First-principles data

With transition-state theory on r2SCAN-D4//PBE0-D3(BJ), we obtain for the gas-phase reaction MoHF5 → MoF4 + HF (remark: not checked against measurements; the products need a change of spin) a log10 of the high-pressure-limit rate constant in s⁻¹ at 200 °C of 3.7, a log10 of the high-pressure-limit rate constant in s⁻¹ at 300 °C of 5.5 and a log10 of the high-pressure-limit rate constant in s⁻¹ at 400 °C of 6.7.

Calculations on the gas-phase ion-pair formation e⁻ + SiH(NHMe) → Si(NHMe)⁺ + H⁻ + e⁻ with ωB97M-V//ωB97X-D3(BJ) (remark: not checked against measurements) yield a thermochemical onset at 0 K of 8.94 eV.

With r2SCAN, we obtain for an O atom (neighbours Ga at 1.84 Å (which has 4 O), Ga at 1.85 Å (4 O), In at 2.16 Å (4 O); 2.43 Å from the defect) at an O vacancy (charge +1; the missing O was bonded to 2 In and 1 Ga; nearest metals In at 2.3 Å, In at 2.4 Å, Ga at 2.9 Å, In at 3.0 Å and Zn at 3.4 Å) in amorphous multicomponent oxide with In, Ga and Zn cations in a mole ratio of 2:3:1 (remark: a learned potential made the glass; it may ionize in a larger cell; this form is never the stable one in HSE06) an atomic s spin population ρs in the PAW sphere of 0.012 electrons and a l = 1 projected spin population in the atom's PAW augmentation sphere of 0.033 electrons.

Calculations on a Si dangling bond (backed by three O) with added H near the interface of SiO2 on Si(001) (model 2) (z = 2.6 Å into amorphous SiO₂, with z = 0 at interface 1) with HSE06 (remark: one site in one model; a lower structure may be missing; this method missed its lab check) yield an energy gain on capture of a free H atom (positive if bound) without change of the charge state 0 of 4.25 eV, a binding energy relative to an isolated H atom with the Fermi level at Si midgap (positive = bound) of 4.25 eV and a H binding energy with respect to the isolated atom, Fermi energy at the conduction-band edge of Si (positive if binding is favourable) of 4.25 eV.

Calculations on the O atom (of those within 4 Å) whose 1s level changes most at an O vacancy (charge 0) in InGaZnO₄ in a low-density amorphous state at 4.75 g/cm³ with LAK on r2SCAN geometries (remark: such values missed their lab check; a learned potential made the glass; some sites aren't minima in HSE06; some sites include a lasting rearrangement of the glass) yield a 30-site mean of the magnitude of C_Q = eQV_zz/h for O-17 of 4.19 MHz, a minimum absolute nuclear quadrupole coupling constant C_Q of oxygen-17 among 30 sites of 2.46 MHz, a maximum magnitude of the ¹⁷O quadrupolar coupling constant C_Q over 30 sites of 5.74 MHz, a SD (1σ) of abs(C_Q) for ¹⁷O over 30 sites of 0.90 MHz, a ¹⁷O NMR quadrupolar coupling magnitude abs(C_Q), averaged over the 5 sites with 2 O–In and 1 O–Ga bonds each of 4.50 MHz and a ¹⁷O NMR quadrupolar coupling magnitude abs(C_Q), averaged over the 5 sites with 2 O–In and 1 O–Zn bonds each of 4.35 MHz.

Calculations on a Br atom (bonded to H, and to Ru of the surface; donating an H bond to O) of intact adsorbed HBr on Ru(0001), with a quarter layer of O in hcp hollows (2×2) (coverage 0.99 per nm²) with r2SCAN on r2SCAN+rVV10 geometries (remark: at best metastable, as a reacted form is lower) yield a Bader charge on Br in the ground state of -0.13 e, a Bader charge of Br with the core hole (hole charge included) of 0.24 e and a gain in QTAIM electron population of the adsorbate due to the core hole (exaggerates the charge transfer) of 0.49.

With RPBE//r2SCAN+rVV10, we obtain for the reaction Sn (adatom) + Sb (top layer) → Sn (top layer) + Sb (adatom) (an adatom's exchange into the top layer) on clean Si(001)-2×1 whose outermost atomic layer is Sb (2.36 nm² surface cell) (remark: not checked against measurements; the path was followed in a higher electronic state) an energy of the products relative to the reactants of 0.67 eV.

Calculations on the reaction Si-CH3 + H2O → Si-OH + CH4 of one molecule with one Si-CH3 bond in amorphous Si₃₆N₂₂C₂₈H₅₄ (SiCN:H, [H] = 39 at.%) (for one 1.85 Å Si–C bond selected for low product energy, attacked Si coordinated by 2 N and 2 C, leaving C by 3 H and 1 Si, at 108°, 110° and 114° to the breaking bond) with rev-vdW-DF2 on r2SCAN+rVV10 geometries (remark: not checked against measurements; the glass is a bond-switching model) yield a reactant complex energy with respect to the isolated molecule and the empty glass of -0.37 eV.